Simulation summary

When ZrRhNiCu [Pmmm] ([001] axis strained uniaxially by +3%) is calculated with DFT (PBEsol), the frequency of the lowest Γ-point optical mode (negative values denote imaginary frequencies) is 146.8 cm^-1.